DFT results

Within r²SCAN, RbBa4Nb13O22 (P4/nmm) is found to have an energy of formation of -2.7 eV per atom.
Within r2SCAN+rVV10, rhombohedral Be6CdH12 (R-3, No. 148) is found to have an energy of formation of 0.0 eV per atom.
tetragonal Na4Ag2SnCl8 (I4/mmm, No. 139) was studied in r2SCAN+rVV10, where its energy of formation equals -1.5 eV per atom.
Within r²SCAN, TlIn3Ga4N8 (P-4) is found to have an energy of formation of -0.2 eV per atom.
tetragonal SiTe4O4F20 (I-4, No. 82) was studied in r2SCAN+rVV10, where its energy of formation equals -2.2 eV per atom.
Within r²SCAN, tetragonal MgTi4N5 (I4/m, No. 87) is found to have an energy of formation of -1.8 eV per atom.
trigonal Cd2TeSe (P3m1, No. 156) was studied in r2SCAN+rVV10, where its energy of formation equals -0.6 eV per atom.
tetragonal ThPt12 (I4/mmm, No. 139) was studied in GGA-PBEsol, where its energy of formation equals -0.3 eV per atom.
Within r²SCAN, monoclinic BaTiW29Al4Ge2B32 (P2/m, No. 10) is found to have an energy of formation of -0.4 eV per atom.
tetragonal LiGdAg8Hg14B8Se32 (P-4, No. 81) was studied in r2SCAN+rVV10, where its energy of formation equals -0.2 eV per atom.
monoclinic BeGa2O4 (Cc, No. 9) was studied in r²SCAN, where its energy of formation equals -2.3 eV per atom.
orthorhombic BeZnAsI (Pna2_1, No. 33) was studied in r2SCAN+rVV10, where its energy of formation equals -0.3 eV per atom.
Within r²SCAN, orthorhombic Hf12Os9Ag5 (Cmmm, No. 65) is found to have an energy of formation of -0.5 eV per atom.
orthorhombic RbKCuP (Pbcm, No. 57) was studied in r2SCAN+rVV10, where its energy of formation equals -0.4 eV per atom.
Within r²SCAN, monoclinic NiSc2S3 (C2/c, No. 15) is found to have an energy of formation of -1.7 eV per atom.
Within r2SCAN+rVV10, orthorhombic Cu6Te3S (P222, No. 16) is found to have an energy of formation of 0.0 eV per atom.